Calculated properties

* amorphous indium gallium zinc oxide with an atomic ratio of In:Ga:Zn = 2:2:1, Ga atom (bonded to 4 O at 1.84 to 1.90 Å), quenched structure 8, no defects: HSE06 on r²SCAN geometries (remark: such values missed their lab check; a learned potential made the glass; the sign means little, as η is near 1) C_Q(⁷¹Ga) 10.5 MHz
* bare (10-10) face of GaN, Si atom (in C4H12NSi; bonded to 2 C and N, and to N of the surface) of reacted SiMe3(NMe2) (split into C4H12NSi (on Ga and N) and CH3 (on Ga)), surface coverage 1.01 nm⁻²: PBEsol ΔSCF on r²SCAN+rVV10 geometries (remark: its lab check passed, but had no case like this; other products may be lower) Si 2p3/2 binding energy (referenced to the vacuum level of the adsorbate-free surface, calibrated to one measured line) 106.37 eV
* gaseous WH, name: tungsten monohydride: r²SCAN-D4//ωB97X-D3(BJ) (remark: not checked against measurements; includes a large, rough spin-orbit shift) vertical ionization energy 8.22 eV, adiabatic ionization energy 8.21 eV, vertical EA 0.74 eV, adiabatic electron affinity 0.75 eV, vertical detachment energy of the anion 0.77 eV
* CCCCC(a) → CCCC(a) + C(a) on the ruthenium (10-15) surface: optB88-vdW//rev-vdW-DF2 (remark: the same calculation in rev-vdW-DF2 missed its lab check) activation energy (Ea) relative to the adsorbed reactant state 1.10 eV
* hydrogenated amorphous silicon, with 10% H (modelled as H12Si108), one CO molecule, at one cell's lowest site, centred 2.5 Å from the nearest atom of the undisturbed glass, closest contact O to H 2.53 Å: r²SCAN on r²SCAN+rVV10 geometries (remark: not checked against measurements; a learned potential made the glass; for the intact gas, which may also react with the glass) incorporation energy relative to the isolated gas species (negative if bound) 0.02 eV
* gas-phase dissociative ionization e⁻ + TiCpH → TiH + Cp⁺ + 2 e⁻: B2GP-PLYP-D3(BJ)//ωB97X-D3(BJ) (remark: not checked against measurements) thermochemical reaction threshold ΔE(0 K) 12.69 eV
* clean, distorted cubic TaN(100) surface, surface Ta atom (bonded to 5 N, and to O of the adsorbate; 0.5 Å below the adsorbate-free surface's top heavy atom; one of 2 alike) beside reacted H2O2 (split into 2 × OH (on Ta)), surface coverage 0.65 nm⁻²: PBEsol ΔSCF on r²SCAN+rVV10 geometries (remark: its lab check passed, but had no case like this; the thin slab distorts; the surface is metastable, as it has a lower form; the slab is probably too thin, so it may be 0.4 eV off; other products may be lower) EB(Ta 4f7/2) − EB(substrate Ta 4f7/2) 0.07 eV
* dissociation of adsorbed AlClI2 into adsorbed AlClI and I on the Al/Co-terminated CoAl(110) surface: harmonic transition-state theory on RPBE//rev-vdW-DF2 (remark: an adsorbate has partly split) log₁₀ of the forward rate constant kf (s⁻¹) at 200 °C 11.2, log₁₀ of the forward rate constant kf (s⁻¹) at 300 °C 11.4, log₁₀ of the forward rate constant kf (s⁻¹) at 400 °C 11.6
* gaseous Si(O)HBr⁺, doublet, cation of: bromohydridooxosilicon: ωB97X-D3(BJ) (remark: the ion is at best metastable) zero point energy (ZPE) 0.328 eV
* near-interfacial V_O in an amorphous HfO2/InGaZn4O7 bilayer, both layers amorphous, 1.8 Å into the amorphous HfO2 from interface 2, total charge +2, reaction: H in the O vacancy + H on a nearby anion → the vacancy + H2: r²SCAN + transition-state theory with a kT/h prefactor (remark: one path at one site in one model; the products have a lower arrangement; not checked against measurements) log10(k_rev/s⁻¹) with zero-point energy correction at 125 °C 5.9, log10(k_rev/s⁻¹) with zero-point energy correction at 400 °C 9.0
* electron-induced loss of a singly charged bromine cation from gas-phase CBr3I leaving neutral CBr2I and 2 free electrons: CCSD(T)//ωB97X-D3(BJ) thermochemical reaction threshold ΔE(0 K) 13.90 eV
* a-InGaO (In:Ga = 1:5), O atom (neighbours Ga at 1.82 Å (which has 4 O), Ga at 1.87 Å (4 O), Ga at 1.91 Å (3 O); 2.91 Å from the defect) at an O vacancy (charge +1; the missing O was bonded to 4 Ga; nearest metals Ga at 1.9 Å, Ga at 2.1 Å, Ga at 2.4 Å, Ga at 2.4 Å and Ga at 3.2 Å): r2SCAN meta-GGA (remark: a learned potential made the glass; this form is never the stable one in HSE06) site-projected s spin magnetisation (PAW sphere) 0.009 electrons, p contribution to the atom's net spin in its projector augmented-wave (PAW) sphere 0.045 electrons